First-principles data

We ran DFT-r2SCAN on As₂B₃GaN₂ in Pmm2 and found that its electron effective mass is 0.50 m0.